Calculated properties

1. Mo self-diffusion in bulk bcc Mo: RPBE (remark: the same calculation in r2SCAN missed its lab check) total activation energy for diffusion 3.95 eV
2. N GB diffusion in fcc Rh (along the Σ3(111)[1-10] STGB): DFT-PBEsol (remark: the same calculation in r2SCAN missed its lab check) sum of migration energy along [1-10] and any defect formation energy 1.24 eV, sum of migration energy along [11-2] and any defect formation energy 1.24 eV, change in diffusion activation energy from bulk to boundary (direction of lowest activation energy) -0.16 eV, minimum Q<sub>gb</sub> plus segregation energy, relative to lattice diffusion -0.16 eV